DFT results

| Compound | Symmetry | System | Theory | Result |
|---|---|---|---|---|
| Nb2PtSi2 | P4/mbm | neutral Nb vacancy, 30-atom cell | optB86b-vdW | density of states within about 0.4 eV of the Fermi level 0.510 states/eV per atom |
| monoclinic Sr5N2SeS | No. 8 | - | hybrid DFT (HSE06) | volume 25.9 Å³ per atom |
| Li3Ba2TaN4 | C2/c | - | DFT (r2SCAN) | volume 15.4 Å³ per atom |
| tetragonal double perovskite Sr2ZnWO6 | - | substitutional Sc on the Sr site (Sc_Sr), 1 in 6 | DFT (r2SCAN) | net spin moment of the cell 1 μB; largest spin moment on one atom 0.199 μB |